## Ca2Pd2Pt in C2/c
DFT (r2SCAN) results
DOS(EF) (with SOC): 0.34 per eV per atom

## MoO2Cl2·H2O in Pmn2_1
r²SCAN+rVV10 results
conduction-band density-of-states effective mass: 12 m_0
Nc at 300 K: 1e+21 per cm³
E_CB2 − E_CB1: 0.00 eV
hole effective mass: 4.1 m_0
valence band DOS mass: 8.0 m_0
effective DOS Nv (T = 300 K): 5.7e+20 per cm³